Simulation summary

Q: What does r²SCAN, averaged at 300 K give for Na3SbO3 in I-43m?
A: The mean hole mass is 6.62 mₑ.